First-principles data

We ran r2SCAN+rVV10//rev-vdW-DF2 on CdCl2-type NiCl2 (remark: not checked against measurements; open d shells are described poorly without a U) and found that its harmonic enthalpy of formation at 298 K (from solid Ni and Cl2 gas at 1 bar) is -1.140 eV/atom. When the gas-phase dissociative electron attachment e⁻ + CF3CH2I → CF3CH2⁻ + I (parent molecule: 1,1,1-trifluoro-2-iodoethane) is calculated with r2SCAN-D4//ωB97X-D3(BJ) (remark: not checked against measurements), the thermochemical threshold energy at 0 K is 0.84 eV. When an O atom (bonded to 2 Ga and 1 Zn; 3.26 Å from the defect) at an O vacancy (charge 0; the missing O was bonded to 3 Ga; nearest metals Ga at 1.5 Å, Ga at 1.7 Å, Ga at 2.7 Å, Zn at 3.1 Å and Zn at 3.2 Å) in amorphous Ga-Zn oxide (Ga:Zn = 1:1) is calculated with LAK on r2SCAN geometries (remark: such values missed their lab check; a learned potential made the glass), the quadrupole coupling C_Q of ¹⁷O is 4.93 MHz. We ran HSE06 on substitutional N at the O site with added H near the interface between amorphous Al2O3 and bixbyite In2O3(001) (0.1 Å into the bixbyite In2O3 from interface 1) (remark: one site in one model; includes a wider rearrangement of the stack; not checked against measurements) and found that its binding energy (positive if bound) relative to interstitial H 7.3 Å into the bixbyite In2O3 (Fermi level at mid-gap of bixbyite In2O3) is 0.35 eV. When an inhibitor layer of butanethiol (bound by BuSH + F* → C4H9S* + HF) on a-HfO2 (F coverage: 6.7 nm⁻²) (1.19 nm² cell) is calculated with HSE06-D3(BJ)//r2SCAN+rVV10 (remark: r2SCAN+rVV10 missed its lab check on layers' densities and losses; one patch of a glass that a learned potential made; sensitive to the site; the slab has a lower form; this layer may not form), the reaction energy per added molecule (from 0 to 0.8 per nm²) is -0.28 eV, the reaction energy per added molecule (from 0.8 to 1.7 per nm²) is -0.09 eV, the reaction energy per added molecule (from 1.7 to 2.5 per nm²) is -0.13 eV and the reaction energy per added molecule (from 2.5 to 3.3 per nm²) is 0.47 eV. When wz-AlN:Sr,Sn with 4.17% Sr and 4.17% Sn as percentages of all cation sites (stress-free, one quasi-random Al44Sr2Sn2N48 cell, lowest unconstrained path found for polarization reversal in 48 formula units) is calculated with PBEsol (remark: not checked against measurements), the switching barrier is 81.5 meV per formula unit. When HNEtMe adsorbed on α-cristobalite SiO2(101) with 2.4 OSiMe3 and 2.4 OH per nm² (coverage 0.61 per nm², intact) is calculated with r2SCAN+rVV10 (remark: distant slab atoms move, so it may depend on the cell's size; one of several forms of this termination), the shortest hydrogen bond (O-H···N, from the surface's H to the acceptor) is 1.58 Å and the largest change in C-N bond length on adsorption is 0.014 Å. When As on Si's site next to a vacancy of Si in 4H-SiC [P63mc] (4H polytype, charge -2, spin 1/2, on the quasi-cubic site of Si and the quasi-cubic site of Si, about C1 symmetry, nucleus: Si with 4 C at 1.83 to 1.91 Å, 1.83 Å from the atom with the most spin) is calculated with HSE06, the net spin on the atom (in its Voronoi cell) is 0.006 electrons, the net s spin on the atom (in its PAW sphere) is -0.004 electrons, the net p spin on the atom (in its PAW sphere) is -0.008 electrons and the net d spin on the atom (in its PAW sphere) is 0.010 electrons. We ran r2SCAN+rVV10 on perovskite-type SrTiO3 in which yttrium replaces 1 of the strontium atoms and aluminum replaces 1 of the titanium atoms in 8 formula units (one quasi-random cell, stress-free, space group P1, pseudocubic axes a ≤ b ≤ c) (remark: not checked against measurements) and found that its lattice constant a is 3.862 Å, its lattice constant b is 3.870 Å, its lattice constant c is 3.879 Å, its volume per formula unit is 57.98 Å³, its mean bond angle at the anions that join octahedra is 166.7 degrees and its largest deviation of a cell angle from 90° is 0.1 degrees. We ran ωB97X-D3(BJ) on gaseous Ti(SMe)4⁻ (doublet, anion of: tetrakis(methanethiolato)titanium) and found that its zero-point energy is 4.241 eV. We ran RPBE-D3//r2SCAN+rVV10 on EtSH adsorbed on bare β-Ga2O3(010) (coverage 0.73 per nm², intact) (remark: not checked against measurements; the surface is metastable, as it has a lower form; at best metastable, as a reacted form is lower in r2SCAN+rVV10) and found that its adsorption energy (negative if bound) is -1.40 eV. When the dissociation of adsorbed CH2OH into adsorbed CHOH and H on the Al/Ni-terminated NiAl(110) surface is calculated with rev-vdW-DF2, the C-H distance in the transition state (breaking bond) is 1.74 Å, the magnitude of the transition state's imaginary frequency (rigid slab) is 749 cm-1, the net Bader charge on the adsorbate in the transition state is -1.07 e and the zero-point correction to the forward barrier is -0.15 eV.